DFT results

formula & symmetry & case & functional & remark & result \\
\hline
InAgZr6 & Pm-3 & - & r²SCAN+D3(BJ)-ATM & - & V/N 21.6 Å^3/atom \\
InAs & P4/nmm & - & LDA & - & average Fermi velocity 4.520 10⁵ m/s \\
InCu2Ca & Fm-3m & - & r²SCAN & - & E_f -0.14 eV per atom \\
InNaCs2I4 & P2/m & - & PET-OMat-S+D3(BJ) (machine-learned potential) & - & E_f -1.42 eV per atom \\
Sn4Ge7Si & P3m1 & -3% biaxial strain in the (0001) plane & r²SCAN & without LO-TO splitting & maximum zone-center phonon frequency (no LO-TO splitting) 374 cm^-1 \\
Au2ZnSnSe3S & Cm & - & HSE06 & - & E_f -0.31 eV per atom \\
GeSi3 & P-4m2 & at 2 GPa & PBEsol & - & computed smallest direct gap 0.475 eV \\
HgB2C8P8 & P-3m1 & - & rVV10 & - & V/N 24.1 Å^3/atom \\